1. a free-standing (110) film of 8 cation layers cut from monoclinic (P21/c) ZrO2, with 1 × (O replaced by 2 F) on each face per 39 Å² cell: r2SCAN+rVV10 (remark: not checked against measurements) diagonal component of the surface stress tensor along the 5.29 Å cell edge (tension positive) -0.83 N/m, tension-positive surface stress at right angles to the cell's 5.29 Å side 0.83 N/m, magnitude of the surface stress fxy (x along the 5.29 Å cell edge) 0.32 N/m